First-principles data

formula & symmetry & method & remark & magnetization M [μB per atom] \\
\hline
Li$_2$SO$_4$ (lithium sulfate) & I$\bar{4}$2m & r²SCANh & - & 0.00 \\
Sc(CN$_2$)Cl & Cmmm & DFT (r2SCAN) & - & 0.00 \\
RbUS$_2$ & R$\bar{3}$m & DFT (PBE) & - & 0.00 \\
Rb$_2$KCdF$_5$ & P4/mmm & PBE0 & - & 0.00 \\
TaRu & P2/m & DFT (PBE) & - & 0.00 \\
MnCo$_2$C & Cmcm & DFT (r2SCAN) & - & 0.00 \\
VCrPt6 & Fm-3m & DFT (PBE) & - & 0.49 \\
NiAs$_2$O$_6$ & P$\bar{3}$1m & r²SCAN+rVV10 & - & 0.00 \\
RbMnO4 & I41/a & DFT (r2SCAN) & - & 0.00 \\
LiCu$_9$Fe$_{10}$O$_{20}$ & P2/m & r²SCAN+U & the magnetic order is undecided & 0.00 \\
Tm$_3$Lu$_3$AuBi$_2$ & P$\bar{6}$2m & DFT (r2SCAN) & 4f moments left out & 0.47 \\
PrZn$_3$As$_3$ & P6$_3$/mmc & DFT (PBE) & 4f moments left out & 0.00 \\
Mn$_3$Rh$_4$Ge & I4/mmm & DFT (r2SCAN) & - & 1.68 \\
Fe$_3$V$_2$O$_8$ & R$\bar{3}$m & DFT (r2SCAN) & - & 0.92 \\
C$_3$H$_2$S$_3$ & P1 & rev-vdW-DF2 & - & 0.00 \\
SrRhIrSi2 & I-4m2 & DFT (r2SCAN) & - & 0.00 \\
RbCoF$_4$ & Aem2 & r²SCAN+U & - & 0.00 \\
ordered In$_{0.5}$Ga$_{0.5}$S & P6$_3$mc & r²SCAN+rVV10 & - & 0.00 \\
LaRhTe & F$\bar{4}$3m & DFT (PBE) & - & 0.00 \\
Sr$_2$Co$_2$O$_5$ & P2$_1$ & DFT (r2SCAN) & - & 0.00 \\
U$_2$Mo$_3$Ge$_4$ & P2$_1$/c & DFT (r2SCAN) & - & 0.49 \\
Ag$_2$CoF$_5$ & C2/c & DFT (r2SCAN) & - & 0.00 \\
K$_2$MgSc$_2$S$_5$ & P3m1 & r²SCAN+rVV10 & - & 0.00 \\
KN$_3$ (potassium azide) & P4/mmm & DFT (PBEsol) & - & 0.00 \\